Q: What does HSE06 give for Ti2RuAgAl2 (P-6m2) (remark: doubtful: it includes the strain energy of another functional's geometry)?
A: The formation energy is -0.41 eV per atom.

Task: estimate the PBEsol result for In2GaAlSb4 (Pmm2).
Answer: shear modulus (Hill average) 23.32 GPa, Young's modulus (Hill average) 59.85 GPa, Poisson's ratio (Hill average) 0.284, Vickers hardness (empirical estimate) 3.521 GPa, longitudinal speed of sound in a polycrystal 3.808 km/s and transverse speed of sound in a polycrystal 2.093 km/s

Q: What does r²SCAN+D3(BJ) give for IrSnSe4 (C2/m) (ε_biax = +1.6% in the (100) plane, all other strains zero) (remark: without LO-TO splitting)?
A: The highest zone-center phonon frequency is 212 cm⁻¹.

Task: estimate the PBEsol result for HgMg2SSe2 (P3m1).
Answer: formation energy -0.92 eV per atom

Task: estimate the PET-MAD-S 1.6 (machine-learned potential) result for Li6BiSb (P4/mmm) (m/n superlattice, m = 1, n = 1).
Answer: bulk modulus 30 GPa

Task: estimate the PBEsol result for BaSrLa2F10 (C2).
Answer: mean electronic relative permittivity 2.623 and long-wavelength refractive index (mean over directions) 1.620

Q: What does PBEsol give for MnFe2 (Cmcm) (+2.4% biaxial strain in the (100) plane)?
A: The volume is 10.3 Å³ per atom.

Task: estimate the LDA result for ZnAlAsSe (R3m).
Answer: hole mass (harmonic mean over directions) 0.221 m_e

Q: What does PBEsol give for Cd2HgS2Te (P3m1)?
A: The volume is 27.8 Å³ per atom.

Task: estimate the PET-OMAD-S (machine-learned potential) result for MgNbPd6 (P4/mmm).
Answer: lowest optical phonon at the zone centre (negative if imaginary) 108.2 cm⁻¹

Task: estimate the HSE06 result for BeHg3S2Se2 (Fmm2) (ε_biax = +2% in the (001) plane).
Answer: lowest optical phonon at the zone centre (negative if imaginary) 27.39 cm⁻¹

Q: What does LDA give for V2Mo3 (R-3m)?
A: The theoretical band gap is 0.00 eV.

Task: estimate the rVV10 result for ScGe2SbSe5 (P3m1).
Answer: density of states within about 0.2 eV of the Fermi level 0.206 states/eV per atom, shear modulus (Hill average) 17.74 GPa, Young's modulus (Hill average) 45.30 GPa, elastic constant C11 71.76 GPa, elastic constant C12 26.35 GPa and elastic constant C13 21.85 GPa

Measurements on unstrained C (diamond, Fd-3m) find a density of 3.5 g/cm³ (300 K).
Q: What does r2SCAN give for C (Fd-3m) (+2.4% biaxial strain in the (110) plane)?
A: The density is 3.372 g/cm³, the mean distance to the nearest neighbour is 1.553 Å, the shortest distance from C to its first shell of neighbours is 1.553 Å, the longest distance from C to its first shell of neighbours is 1.580 Å and the strain normal to the (110) plane is -0.254 %.

Q: What does MEAM (force field) give for FeNi5 (P-62m)?
A: The bulk modulus is 181 GPa.

Q: What does r2SCAN give for SrTa2Si2C (P4/mmm)?
A: The density of states within about 0.2 eV of the Fermi level is 0.366 states/eV per atom, the Drude plasma energy (mean over directions) is 2.465 eV, the Drude plasma energy (in the basal plane) is 2.712 eV, the Drude plasma energy (along c) is 1.878 eV, the resistivity times mean free path, ρλ (mean over directions) is 32.31 10⁻¹⁶ Ω m² and the resistivity times mean free path, ρλ (in the basal plane) is 26.11 10⁻¹⁶ Ω m².